Crystal	Space group	System	Functional	Remark	Result
dititanium nitride	#136	Ga replacing N, chemical-potential range limited by precipitation of the pure elements or by vacancies forming spontaneously, without other compounds as competing phases	r2SCAN meta-GGA	not checked against measurements	Ga impurity formation energy in the Ti-rich limit, referenced to bulk Ga 2.37 eV; Ga impurity formation energy in the N-rich limit, referenced to bulk Ga 6.77 eV
bromine-passivated Si(100)-2×1 surface with one bromine atom on each dimer atom	-	etch step F2(g) → F (on a further Br) + F (on the site's neighbour Br), with the surface's Si-Br parted (the first reaction of F2 near the Si-Si back bond of (*Si)2SiBr2; once the site has reacted with 1 Br2), 1.18 nm² surface cell	rev-vdW-DF2//r2SCAN+rVV10	not checked against measurements; includes the strain of a crowded layer; one ligand starts as a bridge to another atom	adsorption energy E_ads before reaction (negative = exothermic) -0.33 eV; energy of reaction (infinitely separated reactants to product) -2.10 eV
Ta diffusion along the Σ7 (21-30)[0001] symmetric tilt grain boundary in hcp Ru	-	-	RPBE	the same calculation in r2SCAN missed its lab check	relative energy of substitutional Ta, referenced to the most stable Ta state there 0.00 eV; ΔE(Ta_Ru–V_Ru) vs. the lowest-energy Ta configuration there 1.23 eV; energy penalty for Ta as an interstitial or interstitialcy relative to its most stable state there 1.07 eV
unsupported 6-cation-layer (010) slab cleaved from ferroelectric o-ZrO2 (Pca21)	-	P ∥ c, 4 H2O(ads) per face, 27 Å² cell	r2SCAN+rVV10	not checked against measurements; some molecules are loosely bound and turn easily; sensitive to the arrangement of H; the k-mesh can miss a band edge	electron affinity from the bulk CBM, averaged over both surfaces 3.45 eV